First-principles data

| formula | symmetry | method | remark | result |
|---|---|---|---|---|
| HfMgPd₂ | #225 | r²SCAN | - | density of electronic states g(E) within roughly 0.2 eV on either side of the Fermi level 0.543 states/eV per atom; average electron speed at the Fermi level 6.390 10⁵ m/s; G_Hill 43.64 GPa; E_Hill 118.5 GPa; C11 179.2 GPa; C12 119.5 GPa |
| Hf3Zr3PtSb2 | P-62m | r²SCAN | - | cell parameter a 7.786 Å; c 3.693 Å; mass density 10.69 g/cm^3; nearest-neighbor distance averaged over all atoms 2.851 Å; smallest first-neighbour distance of hafnium 2.673 Å; longest Hf bond length in the first coordination shell 2.673 Å |
| AuCuPtSc | #47 | HSE | doubtful: it includes the strain energy of another functional's geometry | E_f -0.67 eV per atom |
| TaV3B4 | P-1 | r²SCAN | - | E_f -0.86 eV per atom |